DFT results

HSE06 predicts that Ag2 Br6 Mo1 (R-3) (remark: doubtful: it includes the strain energy of another functional's geometry) has a formation enthalpy of -0.61 eV atom⁻¹.